First-principles data

According to DFT (PBEsol), the neutral oxygen self-interstitial (O_i) in tetragonal ZrO2 (supercell of 24 atoms, under oxygen-rich conditions) has a formation enthalpy of 1.5 eV.